Computed values

| Crystal | Case | Functional | Remark | Decadic logarithm of the complexation constant at 25 °C |
|---|---|---|---|---|
| [Ni(H2O)6]^2+ + C2H3N3 <=> [Ni(C2H3N3)(H2O)5]^2+ + H2O (aqueous) | ligand, in any protonation state: 1,2,3-triazole | PBE0-D3(BJ)/SMD//B3LYP-D4 with no outer waters | the same calculation in ωB97M-V/SMD missed its lab check; the method's mean absolute error on like measurements is 8.8 log units; a structure keeps a stray imaginary mode | 2.8 |